Q: What does r²SCAN+rVV10 give for the reaction O-SiH2Me* + H2O → O-SiHMe(OH)* + H2 (co-reactant's ligand exchange; following O-H* + SiH3Me → O-SiH2Me* + H2; the grafted Si is bonded to one O of the surface) on amorphous SiO2 with a surface OH density of 4.1 nm⁻² (simulation cell of area 1.45 nm²) (remark: one patch of a glass that a learned potential made)?
A: The zero-point correction to the activation barrier (from the adsorbed state) is -0.09 eV, the zero-point correction to the transition-state energy (relative to the separated reactants) is 0.03 eV, the zero-point correction to the adsorption energy before reaction is 0.11 eV and the zero-point correction to the reaction energy (from the separated reactants to the separated products) is -0.10 eV.

Task: estimate the hybrid DFT (HSE06) result for the N-Al pair (N_O–Al_Hf) in hafnium oxide (HfO2) (Pca21, No. 29) (charge +3, spin 1/2, on the O site with 3 Hf at a mean 2.10 Å, about C1 symmetry, nucleus: Hf with 7 O at 2.09 to 2.25 Å, 3.17 Å from the atom with the most spin) (remark: the electron may be partly the host's own; the isotropic part lacks core polarization).
Answer: isotropic ¹⁷⁷Hf hyperfine coupling a 12.6 MHz and axial ¹⁷⁷Hf hyperfine coupling b (A∥ = a + 2b) 1.30 MHz

Task: estimate the PBEsol ΔSCF on r²SCAN+rVV10 geometries result for a C atom (bonded to 3 H and N; C-N 1.43 Å) of intact adsorbed W(NtBu)2(NMe2)2 on pristine C54 TiSi2(001) (adsorbate coverage of 0.64 per nm²) (remark: its lab check passed, but had no case like this; the thin slab distorts; the surface is metastable, as it has a lower form; partly dissociated, with a bond stretched by over 18%; a bond of the surface opens).
Answer: core-level C 1s binding energy (from the Fermi level, calibrated to one measured line) 285.53 eV

Q: What does r²SCAN+rVV10 give for the band of the antisymmetric deformation of CH3 bonded to Si (mixed with the antisymmetric deformation of CH3 bonded to N; 3 modes per cell) at the reacting site after the step SiMe3(NMe2) → SiMe3* + NMe2* on bare MgO(100) (simulation cell of 1.4 nm²) (remark: such values missed their lab check in r2SCAN+rVV10; the product may have lower forms)?
A: The harmonic wavenumber of the band's lowest mode is 1422 cm-1 and the harmonic wavenumber of the band's highest mode is 1439 cm-1.

Q: What does HISS give for the V_O + 2H defect close to the HfO2/Si(001) interface (depth 1.1 Å into a-HfO2 above interface 1, the upper Si(001) face) (remark: one site in one model; not checked against measurements)?
A: The binding energy (positive if bound) relative to 2 free H atoms (charge 0 before and after) is 4.73 eV, the binding energy (positive if bound) relative to 2 free H atoms (Fermi level at the VBM of Si) is 7.11 eV, the binding energy (positive if bound) relative to 2 free H atoms (Fermi level at mid-gap of Si) is 5.71 eV and the binding energy (positive if bound) relative to 2 free H atoms (Fermi level at the CBM of Si) is 4.73 eV.

Task: estimate the HSE06-D3(BJ)//r²SCAN+rVV10 result for the reaction BH2* → BH* + H* (decomposition of an adsorbed fragment; the group's H moves to a surface Si atom that is two bonds from its site) at two neighbouring atoms of a step's edge (Si-BH2 and bare Si) on bilayer-stepped 4H-SiC(000-1), otherwise H-saturated (surface supercell of 2.62 nm²) (remark: r2SCAN+rVV10 missed its lab check on barriers; a higher saddle may lie on the way).
Answer: activation barrier 0.61 eV and reverse barrier 0.18 eV

Task: estimate the DD-PBE0 result for interstitial O in amorphous In-Zn oxide (In:Zn = 2:1) (at a site where it rests at charge 0 as a peroxide ion, with O bonded to Zn at 2.02 Å, In at 2.31 Å, and O bonded to In at 2.12 Å, Zn at 2.15 Å, Zn at 2.16 Å, Fermi level at the conduction band minimum, against ½O2) (remark: a learned potential made the glass; not checked against measurements, and a related check on crystals missed; one site in one model; includes a lasting rearrangement of the glass).
Answer: formation energy (charge -2) -0.70 eV

Q: What does LAK on r²SCAN geometries give for an O atom (bonded to 3 In and 1 Ga; to 2 In and 1 Ga without the defect; 2.92 Å from the defect) at an O vacancy with one H 3.7 Å away (charge -1; as H on metal; the missing O was bonded to 1 In and 2 Ga; the metals nearest to the vacant site are In at 1.5 Å, In at 2.0 Å, In at 2.4 Å, In at 3.3 Å and Ga at 3.3 Å) in amorphous indium-gallium oxide (1:1 In:Ga) (remark: such values missed their lab check; a learned potential made the glass; it may ionize in a larger cell; metals trap two of the electrons, and in HSE06 such forms are almost never as stable as charge +1)?
A: The quadrupole coupling C_Q of ¹⁷O is 1.25 MHz.

Q: What does harmonic transition-state theory on r²SCAN+rVV10//rev-vdW-DF2 give for the reaction Cu(dmap)2* + H* → Cu(dmap)* + Hdmap* on Al/Cu-terminated θ-CuAl2(101) (Hdmap: 1-dimethylamino-2-propanol, dmap: 1-dimethylamino-2-propoxide) (remark: the same calculation in rev-vdW-DF2 missed its lab check on barriers; a bond is so stretched that an adsorbate may be little more than its pieces; the barrier may be far too high, as the path may not begin at the reactant's lowest pose; only an estimate, as no saddle converged)?
A: The log10 of the forward rate constant in s⁻¹ (200 °C, per site at unit coverages) is 4.7, the log10 of the forward rate constant in s⁻¹ (300 °C, per site at unit coverages) is 6.1 and the log10 of the forward rate constant in s⁻¹ (400 °C, per site at unit coverages) is 7.1.

Q: What does PBEsol on r²SCAN geometries give for substitutional Rh on the Si site (Rh_Si) in nickel silicide (NiSi) (Pnma, No. 62) (chemical-potential range limited by precipitation of the pure elements or by vacancies forming spontaneously, without other compounds as competing phases) (remark: not checked against measurements; may not be converged with the cell's size)?
A: The solution energy (Ni-rich, Rh from bulk Rh) is 0.69 eV and the solution energy (Si-rich, Rh from bulk Rh) is 1.87 eV.

Q: What does HSE06 on r²SCAN geometries give for an O atom (bonded to 1 In and 2 Ga at 1.84 to 2.21 Å) in amorphous indium-gallium oxide (1:5 In:Ga) (non-defective cell, melt-quench realization 6) (remark: such values missed their lab check; a learned potential made the glass)?
A: The quadrupole coupling C_Q of ¹⁷O is 6.48 MHz.

Task: estimate the PBEsol ΔSCF on r²SCAN+rVV10 geometries result for a C atom (in C8H17Cu2N2; bonded to 3 H and C; C-C 1.53 Å; one of 4 alike) of the adsorbed product of the step O-H* + [Cu(iPr-amd)]2 → O-Cu2(iPr-amd)* + HiPr-amd (iPr-amd = N,N'-diisopropylacetamidinato) on hydroxyl-covered (0001) face of alpha-Al2O3 bearing 15.3 bridged OH groups per square nanometre (adsorbate coverage of 0.73 per nm²) (remark: not checked against measurements; the product may have lower forms).
Answer: core-level C 1s binding-energy shift (relative to C bonded to 3 H and C in gaseous [Cu(iPr-amd)]2, C-C 1.53 Å) -0.68 eV

Q: What does LC-ωPBE-D3(BJ)/SMD//B3LYP-D4 give for the aqueous cleavage of the Ge-O bond of Ge(GeH3)3-OGeH3 (a cluster model of germanium's native oxide) by H3PO4 (3 further explicit waters, etchant at 1 mol/L, an alternative to the lowest path found, direct path with no adduct) (remark: this method missed its lab check)?
A: The Gibbs energy barrier at 25 °C (largest rise from the reactants or any minimum reached first) is 58.6 kJ/mol.

Task: estimate the HISS result for Ge on Si's site near the interface of HfO2/SiO2 on Si(001) (0.7 Å into the amorphous SiO2 from interface 2, the first interface of SiO2 with HfO2, at a site bonded to 4 O) (remark: one site in one model; a metastable level in HSE06; includes a wider rearrangement of the stack; not converged with the cell's size; the same calculation in HSE06 missed its lab check).
Answer: transition level above valence band of Si (0/-1) 1.04 eV

Q: What does DFT (r2SCAN) give for an In atom (neighbours O at 2.09, 2.17, 2.25, 2.26 and 2.50 Å; nearest metal Zn at 3.22 Å; 2.15 Å from the defect) with the most spin in its sphere at an O vacancy with one H 4.1 Å away (charge 0; as H on metal; the missing O was bonded to 2 In, 1 Ga and 1 Zn; the metals nearest to the vacant site are In at 1.9 Å, In at 2.1 Å, Zn at 2.2 Å, Ga at 3.3 Å and Ga at 3.4 Å) in amorphous form of InGaZnO4 (remark: not checked against measurements; a learned potential made the glass; it may ionize in a larger cell; this method's Ga and In couplings were 30 to 70% too small in two measured radicals; the isotropic part lacks core polarization; this form is never the stable one in HSE06)?
A: The isotropic ¹¹⁵In hyperfine coupling is 3571 MHz, the principal ¹¹⁵In hyperfine value (smallest in size) is 3493 MHz, the principal ¹¹⁵In hyperfine value (middle in size) is 3494 MHz and the principal ¹¹⁵In hyperfine value (largest in size) is 3725 MHz.

Task: estimate the rev-vdW-DF2 result for the reaction ScCp3* → ScCp2* + (Cp)* on Al/Sc-terminated Al3Sc(111) precovered with 2.5 CH3CH(CH2)CH3 per nm² (A = 2.03 nm²) (remark: this method missed its lab check on clean surfaces' barriers; the barrier may be too high, as the path starts above the reactants' lowest state; any barrier to entering the layer is left out; only an estimate, as no saddle converged).
Answer: energy of the transition state relative to the gas-phase reactant -0.88 eV

Q: What does r²SCAN molecular dynamics give for one impact of a neutral 50 eV Ar atom on bare Cu(111) (incident at 75° from the normal, on a line that passes 1.68 Å from Cu at the top and 0.98 Å from Cu at the top, slab at 0 K) (remark: not checked against measurements; one trajectory, not a mean)?
A: The number of the slab's bonds left broken is 0.00.

Task: estimate the r²SCAN+rVV10 result for the tetragonal SrTiO3(001) surface with SrO termination, bare to begin with, plus 7.4 adsorbed HBr per nm² (cell area 1.21 nm²) (remark: a rebuilt layer, which a real surface needn't reach; from a provisional projection).
Answer: mean H-O ICOHP (added H bonded to 1 O) -9.39 eV and mean H-O bond order ICOBI (added H bonded to 1 O) 0.76

Q: What does LC-ωPBE-D3(BJ)/SMD//B3LYP-D4 give for HCl attack on an AlCl2(H2O)-SbH2 cluster representing AlSb with Al–Sb bond rupture in aqueous medium (3 extra explicit H2O, [preassociated etchant] = 1 M, direct route, no adduct) (remark: this method missed its lab check; the change with temperature is unreliable; the metal has fewer neighbors than in many solids, so may react far more easily than its film; the metal may hold too few waters; ωB97M-V's barriers on metals are below measured ones)?
A: The log10 of the Eyring rate per bond in s⁻¹ (80 °C, 1 mol/L of preassociated etchant) is 4.3.

Task: estimate the RPBE ΔSCF on r²SCAN+rVV10 geometries result for a C atom (in C4F4; bonded to C, and to 3 Al of the surface) of reacted hexafluorobutadiene (split into 2 × F (on Al) and C4F4 (on Al)) on bare Al(111) surface (adsorbate coverage of 0.91 per nm²) (remark: its lab check passed, but had no case like this; other products may be lower).
Answer: core-level C 1s binding energy (from the Fermi level, calibrated to one measured line) 282.46 eV

Q: What does detailed balance with unit sticking on rev-vdW-DF2 give for adsorbed CH3CH(CH3)OH on Si/Ti-terminated Ti5Si3(0001) (remark: this method missed its lab check on binding energies; the program warned about an electronic state)?
A: The log10 of the desorption rate constant in s⁻¹ (200 °C) is 4.4, the log10 of the desorption rate constant in s⁻¹ (300 °C) is 6.4 and the log10 of the desorption rate constant in s⁻¹ (400 °C) is 7.8.

Q: What does optB88-vdW//rev-vdW-DF2 give for CHC(O)CHC(O)O adsorbed on Rh(100) (remark: the same calculation in rev-vdW-DF2 missed its lab check)?
A: The formation energy (against CH4(g), H2O(g) and H2(g)) is 4.54 eV.

Q: What does DFT (r2SCAN) give for one excess Ar atom in cobalt silicide (CoSi2) (Fm-3m, No. 225) (occupying a Co site after displacing its Co atom) (remark: probably only metastable against splitting into two defects)?
A: The distance from the Ar defect atom to the nearest Co site of the perfect lattice is 0.34 Å.

Q: What does r²SCAN+rVV10 with HSE06 band edges give for substitutional As on the Al site (As_Al) in gallium aluminum antimonide (GaAlSb2) (P-4m2, No. 115) (ordered alloy) (remark: such peaks were too low in GaN)?
A: The emission peak if radiative (hole capture at charge 0) is 0.55 eV.

Q: What does DFT (r2SCAN) give for Ge solute at the (11-21)[1-100] symmetrical tilt grain boundary in hcp Ru (Ru-site substitution at the loosest site, GB area per solute 0.84 nm²) (remark: this method missed its lab check)?
A: The segregation energy from a substitutional site in bulk Ru (negative if bound) is -0.67 eV.

Task: estimate the DD-PBE0 on HSE06 geometries result for Ru on Zr's site in monoclinic ZrO2 (P21/c) (charge -3, spin 1/2, about C1 symmetry, nucleus: Zr with 7 O at 2.12 to 2.30 Å and 1 Ru at 2.68 Å, 2.68 Å from the atom with the most spin) (remark: hardly checked against measurements for such a metal; this charge is never the stable one; the isotropic part is numerically unsure by about 3 MHz; the isotropic part lacks core polarization).
Answer: isotropic ⁹¹Zr hyperfine coupling a 0.01 MHz

Q: What does binary-encounter-Bethe (BEB) theory on G0W0 levels//ωB97X-D3(BJ) give for gaseous ZnBr (name: zinc monobromide) (remark: this method missed its lab check)?
A: The peak total electron-impact ionization cross section is 7.92 Å².

Task: estimate the transition-state theory with Eckart tunneling on ωB97M-V//ωB97X-D3(BJ) result for gas-phase abstraction from Al(CH3)2Cl by CF3 to form Al(CH2)(CH3)Cl and CHF3.
Answer: log10 of the rate constant in cm³ molecule⁻¹ s⁻¹ (100 °C, high-pressure limit) -18.5, log10 of the rate constant in cm³ molecule⁻¹ s⁻¹ (200 °C, high-pressure limit) -17.8, log10 of the rate constant in cm³ molecule⁻¹ s⁻¹ (300 °C, high-pressure limit) -17.2 and log10 of the rate constant in cm³ molecule⁻¹ s⁻¹ (400 °C, high-pressure limit) -16.8

Task: estimate the DFT (r2SCAN) result for an O atom (bonded to 1 In, 1 Ga and 1 Zn; 3.03 Å from the defect) at an O vacancy (charge +2; the missing O was bonded to 1 In and 2 Ga; nearest metals In at 2.4 Å, Ga at 2.4 Å, Zn at 2.7 Å, Zn at 2.8 Å and Zn at 3.0 Å) in amorphous In-Ga-Zn oxide (In:Ga:Zn = 1:2:1) (remark: such values missed their lab check; a learned potential made the glass).
Answer: quadrupole coupling C_Q of ¹⁷O 5.42 MHz and field-gradient asymmetry η 0.29

Q: What does DFT (r2SCAN) give for the O-H pair (O_i–H_i) in bixbyite In2O3 (Ia-3, No. 206) (spin-polarized, total moment 1 μB at charge state +2 and 0 μB at charge state +1, not the lowest-energy structure but a metastable one at charge state +1) (remark: the pair isn't bound at some charges; this method missed its lab check)?
A: The transition level above valence band (+2/+1) is 0.00 eV and the transition level below conduction band (+2/+1) is 1.67 eV.

Q: What does r²SCAN on r²SCAN+rVV10 geometries give for a C atom (in CHO2; bonded to H and 2 O) of the adsorbed product of the step OH* + HCOOH → O2CH* + H2O on hydroxylated (001) face of anatase-phase TiO2 bearing 4.7 terminal OH groups per square nanometer (adsorbate coverage of 0.78 per nm²) (remark: the real surface's full reconstruction is left out; the product may have lower forms; less sure, as electrons probably drifted into a level that the hole pulls down)?
A: The Bader charge of C (with the core hole, counting its charge) is 0.51 e and the adsorbate's gain of Bader electrons with the core hole (which overstates the charge transfer) is 0.32.

Q: What does r²SCAN on HSE06 geometries give for antisite Ga on the P sublattice (Ga_P) in zincblende GaP (charge -1, spin 1/2, about Cs symmetry, nucleus: P with 4 Ga at 2.36 to 2.37 Å, 3.9 Å from the atom with the most spin, mean of 2 alike) (remark: the isotropic part lacks core polarization)?
A: The isotropic ³¹P hyperfine coupling a is 73.9 MHz and the axial ³¹P hyperfine coupling b (A∥ = a + 2b) is 18.6 MHz.